Calculated properties

Task: estimate the HSE06 result for Ba2OSrTl (P4/mmm, #123).
Answer: incompressibility 33 GPa

Task: estimate the PBEsol result for Al3BNP3 (Cm, #8).
Answer: incompressibility 106 GPa

Q: What does PBEsol give for Ba2O6RuTi (P4/mmm, #123)?
A: The incompressibility is 186 GPa.

Task: estimate the PET-OMat-S (machine-learned potential) result for HgPbSe6Sn4 (P2/m, #10).
Answer: incompressibility 46 GPa

Q: What does PET-OMat-S (machine-learned potential) give for Co3Ge (Pm-3m, #221)?
A: The incompressibility is 169 GPa.

Q: What does PBEsol give for Cu2Ge3SnSr2 (Amm2, #38)?
A: The incompressibility is 64 GPa.

Q: What does r²SCAN give for Cs3PoF (Pm-3m)?
A: The incompressibility is 17 GPa.

Task: estimate the PBEsol result for BaIn3 (Pm-3m, #221).
Answer: incompressibility 37 GPa

Task: estimate the PET-OMat-S (machine-learned potential) result for Be4Hg2Se3Te3 (P3m1, #156).
Answer: incompressibility 51 GPa

Task: estimate the r²SCAN result for Cd2TiZn (P4/mmm, #123) (keeping the TiZnIn2 lattice) (remark: doubtful).
Answer: incompressibility 73 GPa

Q: What does SevenNet-l3i5 (machine-learned potential) give for Ir2PdPt (P4/mmm, #123)?
A: The incompressibility is 269 GPa.

Q: What does HSE06 give for Ta2W2Ru (I4/mmm)?
A: The incompressibility is 287 GPa.

Task: estimate the PET-OMat-S (machine-learned potential) result for NbNi2 (I4/mmm, #139).
Answer: incompressibility 192 GPa

Task: estimate the HSE06 result for In2TiZn (P4/mmm, #123).
Answer: incompressibility 93 GPa

Task: estimate the MACE-MPA-0 (machine-learned potential) result for V2Hf2C3 (R3m).
Answer: incompressibility 219 GPa

Q: What does PBEsol give for Ga2P2Sr (P63/mmc, #194)?
A: The incompressibility is 66 GPa.